Calculated properties

1. GaIrMn (I-4m2): r²SCAN, for the best-conducting or the mean polarisation (remark: above a zero of ε1 at 0.39 eV that is too damped to count) lowest plasmon energy ħω_p (highest-conductivity or averaged polarization) 16.07 eV
2. NiSi2Y (Cmcm): r²SCAN, for the best-conducting or the mean polarisation (remark: above a zero of ε1 at 1.82 eV that is too damped to count) lowest plasmon energy ħω_p (highest-conductivity or averaged polarization) 16.98 eV
3. Bi4Na2PdSr (P4/nmm), wavelength: 633, thickness: 10: r²SCAN+rVV10, for the best-conducting or the mean polarisation lowest plasmon energy ħω_p (highest-conductivity or averaged polarization) 3.94 eV
4. BiPtSb (P213): r²SCAN, for the best-conducting or the mean polarisation lowest plasmon energy ħω_p (highest-conductivity or averaged polarization) 16.51 eV
5. AuNa2 (Cmcm): r²SCAN, for the best-conducting or the mean polarisation lowest plasmon energy ħω_p (highest-conductivity or averaged polarization) 1.31 eV
6. Te4Th (I4/mmm): r²SCAN, for the best-conducting or the mean polarisation lowest plasmon energy ħω_p (highest-conductivity or averaged polarization) 16.58 eV
7. GePd (Pm-3m), wavelength: 800, thickness: 10: PBEsol, for the best-conducting or the mean polarisation lowest plasmon energy ħω_p (highest-conductivity or averaged polarization) 11.52 eV
8. Li3Zn (Fm-3m): r²SCAN, for the best-conducting or the mean polarisation lowest plasmon energy ħω_p (highest-conductivity or averaged polarization) 10.14 eV
9. AuC4Rb (R-3m): r²SCAN+rVV10, for the best-conducting or the mean polarisation lowest plasmon energy ħω_p (highest-conductivity or averaged polarization) 1.59 eV
10. Mg2TeZn (Fm-3m): r²SCAN+rVV10, for the best-conducting or the mean polarisation lowest plasmon energy ħω_p (highest-conductivity or averaged polarization) 14.34 eV
11. Na2Pd (I4/mcm): r²SCAN, for the best-conducting or the mean polarisation lowest plasmon energy ħω_p (highest-conductivity or averaged polarization) 6.48 eV
12. CdCu2Y2 (P4/mbm): r²SCAN, for the best-conducting or the mean polarisation lowest plasmon energy ħω_p (highest-conductivity or averaged polarization) 12.83 eV
13. Y4PtTe3 (Pm-3m), wavelength: 633, thickness: 10: PBEsol, for the best-conducting or the mean polarisation lowest plasmon energy ħω_p (highest-conductivity or averaged polarization) 15.39 eV
14. GeSr3Tl2 (Cmcm), wavelength: 633, thickness: 10: PBE, for the best-conducting or the mean polarisation lowest plasmon energy ħω_p (highest-conductivity or averaged polarization) 9.89 eV
15. CaSb2Zn (I4/mmm): r²SCAN+rVV10, for the best-conducting or the mean polarisation lowest plasmon energy ħω_p (highest-conductivity or averaged polarization) 14.63 eV
16. Mg2Pd (I4/mmm): r²SCAN, for the best-conducting or the mean polarisation lowest plasmon energy ħω_p (highest-conductivity or averaged polarization) 10.71 eV
17. Mg2Pt3ZnSn3 (I-4m2): r²SCAN+rVV10, for the best-conducting or the mean polarisation lowest plasmon energy ħω_p (highest-conductivity or averaged polarization) 15.01 eV
18. Ca2Cd3 (P4/mbm), wavelength: 633, thickness: 10: PBE, for the best-conducting or the mean polarisation lowest plasmon energy ħω_p (highest-conductivity or averaged polarization) 8.05 eV
19. CdMg2 (Pnma): r²SCAN, for the best-conducting or the mean polarisation (remark: above a zero of ε1 at 0.97 eV that is too damped to count) lowest plasmon energy ħω_p (highest-conductivity or averaged polarization) 9.37 eV
20. Ca2NiSe (Cmcm): r²SCAN, for the best-conducting or the mean polarisation lowest plasmon energy ħω_p (highest-conductivity or averaged polarization) 10.67 eV
21. AuLi2Na2 (P4/nmm): r²SCAN, for the best-conducting or the mean polarisation lowest plasmon energy ħω_p (highest-conductivity or averaged polarization) 6.90 eV
22. BaGe3Sn (I4mm): r²SCAN, for the best-conducting or the mean polarisation lowest plasmon energy ħω_p (highest-conductivity or averaged polarization) 12.14 eV
23. NiPdSr4 (Pmc21), wavelength: 633, thickness: 10: PBEsol, for the best-conducting or the mean polarisation lowest plasmon energy ħω_p (highest-conductivity or averaged polarization) 6.84 eV
24. C8Nb8Ti (P-31m): r²SCAN, for the best-conducting or the mean polarisation (remark: above a zero of ε1 at 0.31 eV that is too damped to count) lowest plasmon energy ħω_p (highest-conductivity or averaged polarization) 23.01 eV
25. Bi4I2NaSr3 (I4/mmm): r²SCAN, for the best-conducting or the mean polarisation lowest plasmon energy ħω_p (highest-conductivity or averaged polarization) 10.64 eV
26. C14 Laves phase MgZn2: r²SCAN, for the best-conducting or the mean polarisation lowest plasmon energy ħω_p (highest-conductivity or averaged polarization) 12.20 eV
27. Ti2NbRe (Fm-3m): r²SCAN, for the best-conducting or the mean polarisation lowest plasmon energy ħω_p (highest-conductivity or averaged polarization) 10.60 eV
28. SrTl3 (Pm-3m), wavelength: 633, thickness: 10: PBE, for the best-conducting or the mean polarisation lowest plasmon energy ħω_p (highest-conductivity or averaged polarization) 9.37 eV
29. Mg2Zr2S5 (P-3m1): r²SCAN, for the best-conducting or the mean polarisation lowest plasmon energy ħω_p (highest-conductivity or averaged polarization) 19.39 eV
30. OZr3 (P6322), wavelength: 633, thickness: 10: r²SCAN, for the best-conducting or the mean polarisation lowest plasmon energy ħω_p (highest-conductivity or averaged polarization) 8.87 eV
31. PdGe2 (Pa-3): r²SCAN, for the best-conducting or the mean polarisation lowest plasmon energy ħω_p (highest-conductivity or averaged polarization) 17.69 eV
32. ScTaC2 (R-3m): r²SCAN, for the best-conducting or the mean polarisation (remark: above a zero of ε1 at 0.64 eV that is too damped to count) lowest plasmon energy ħω_p (highest-conductivity or averaged polarization) 17.61 eV